ScNi4Rh (F-43m) | DFT (r2SCAN) | density of states at the Fermi energy: 1.01 per eV per atom
Sc6RhPd5 (Cmmm) | DFT (r2SCAN) | density of states at the Fermi energy: 0.59 per eV per atom
La4Zn3 (R-3m) | DFT (r2SCAN) | density of states at the Fermi energy: 1.17 per eV per atom
MoCr3B4 (Imm2, orthorhombic) | DFT (r2SCAN) | density of states at the Fermi energy: 0.36 per eV per atom
SrHf2S4 (Cmcm, orthorhombic) | DFT (r2SCAN) | density of states at the Fermi energy: 0.28 per eV per atom
CaLaZnSi3 (Fmmm, orthorhombic) | DFT (r2SCAN) | density of states at the Fermi energy: 0.32 per eV per atom
AgAuZn (Cm, monoclinic) | DFT (r2SCAN) | density of states at the Fermi energy: 0.27 per eV per atom
Ta2W3 (P4/mmm, tetragonal) | DFT (r2SCAN) | density of states at the Fermi energy: 0.52 per eV per atom
Ni3AuAl2 (P4/mmm, tetragonal) | DFT (r2SCAN) | density of states at the Fermi energy: 0.48 per eV per atom
CrRhIr6 (P4/mmm, tetragonal) | DFT (r2SCAN) | density of states at the Fermi energy: 0.80 per eV per atom
CoAgAl2 (P4/mmm, tetragonal) | DFT (r2SCAN) | density of states at the Fermi energy: 0.22 per eV per atom
Ag2Ni2AsO6 (C2/m) | r2SCAN+U | density of states at the Fermi energy: 0.29 per eV per atom
NaCl-type NdP | DFT (r2SCAN) | density of states at the Fermi energy: 0.082 per eV per atom
Nb4C2SbS (P-6m2, hexagonal) | DFT (r2SCAN) | density of states at the Fermi energy: 0.45 per eV per atom
YPd3Al2 (P6_3/mmc, hexagonal) | DFT (r2SCAN) | density of states at the Fermi energy: 0.37 per eV per atom
La4P2TeSe (P2/m, monoclinic) | r2SCAN+rVV10 | density of states at the Fermi energy: 0.41 per eV per atom
Au5Ge2 (C2/c) | DFT (r2SCAN) | density of states at the Fermi energy: 0.35 per eV per atom
HfOs2 (P6_3/mmc, hexagonal) | DFT (r2SCAN) | density of states at the Fermi energy: 0.85 per eV per atom
GaTiSe3 (P2_1/m, monoclinic) | r2SCAN+rVV10 | density of states at the Fermi energy: 0.17 per eV per atom
Cs2EuV4O12 (P4/mmm, tetragonal) | DFT (r2SCAN) | density of states at the Fermi energy: 0.42 per eV per atom
Ti5Pt2C3 (R-3m) | DFT (r2SCAN) | density of states at the Fermi energy: 0.67 per eV per atom
Zr3Ni4Ge2 (P-62m, hexagonal) | DFT (r2SCAN) | density of states at the Fermi energy: 0.77 per eV per atom
Ti4CuGaC2 (P-6m2) | DFT (r2SCAN) | density of states at the Fermi energy: 0.52 per eV per atom
Ti2MnRu (Fm-3m, cubic) | DFT (r2SCAN) | density of states at the Fermi energy: 0.63 per eV per atom